cubic tantalum (Ta) (space group #229)
functional: SCAN+rVV10
density of states within about 0.2 eV of the Fermi level: 1.350 states/eV per atom
mean Fermi velocity: 6.046 10⁵ m/s

rhombohedral Zn2Hg2MgTe5 (space group #160), Ga-on-Hg substitution (site 1 of 2), 1-in-8 replacement
functional: PBEsol
substitution energy: 0.30 eV

rhombohedral Cr3V3Ge2 (space group #155), (10-10) facet, d_slab = 9.4 Å
functional: HSEsol
computed band gap: 0.00 eV

TiS (space group P-6m2), W substituting for Ti, 1 in 18
functional: HSE06
remark: doubtful: it includes the strain energy of another functional's geometry
substitution energy: 3.21 eV

tetragonal Pd4RhY5 (space group #123), (101) facet, d_slab = 6.8 Å
functional: HSE06
work function: 3.55 eV

Hf2TiNi (space group P4/mmm), Zr substituting for Hf, 1 in 16
functional: r2SCAN
remark: doubtful: the cells may differ in a second way, such as a distortion that only some of them made, so their differences needn't come from the stated change
substitution energy: -0.42 eV

Hf6MnZn5 (space group Immm)
functional: SevenNet-l3i5 (machine-learned potential)
volume: 17.7 Å³ per atom

orthorhombic SrN6 (space group #70), (010) facet, d_slab = 5.7 Å
functional: PET-OMat-S (machine-learned potential)
surface energy: 0.25 J/m²

tetragonal FeMnYSi2 (space group #119)
functional: mBEEF
density of states within about 0.2 eV of the Fermi level: 0.312 states/eV per atom
spin polarisation near the Fermi level: 12.53 %
largest spin moment on one atom: 2.990 μB

tetragonal CoScBN (space group #129)
functional: HSE06
computed band gap: 0.00 eV

cubic AlCuCoTa (space group #216), (110) facet, d_slab = 8.4 Å
functional: HISS+SOC
computed band gap: 0.00 eV

tetragonal Zn4CaSr5 (space group #123), (110) facet, d_slab = 10.9 Å
functional: MS-PBEl
remark: doubtful: it includes the strain energy of another functional's geometry
surface energy: 0.50 J/m²